Simulation summary

| formula | case | functional | remark | result |
|---|---|---|---|---|
| bare ruthenium(0001) | reaction HfCp(NMe2)3 → Hf(C5H5)(NMe2)2* + NMe2* (HfCp(NMe2)3 = (cyclopentadienyl)tris(dimethylamido)hafnium) at a full inhibitor layer of CF3COOH (bound by CF3COOH → C2O2F3* + ½ H2; 6.3 per nm²), less one molecule per cell,, 1.57 nm² supercell | r²SCAN+rVV10 | an unconfirmed saddle; the inhibitors move aside, over an unknown barrier | reacting Hf-N distance at the transition state 3.12 Å; reacting N-Ru distance at the transition state 3.84 Å |
| bare tungsten(110) | reaction Hf(NMe2)4 → Hf(NMe2)3* + NMe2* (Hf(NMe2)4 = tetrakis(dimethylamido)hafnium) at a full inhibitor layer of butanal (bound by butanal → C4H7O* + ½ H2; 4.0 per nm²), 1.48 nm² supercell | r²SCAN+rVV10 | the inhibitors move aside, over an unknown barrier | reacting Hf-N distance at the transition state 2.86 Å; reacting N-W distance at the transition state 3.14 Å |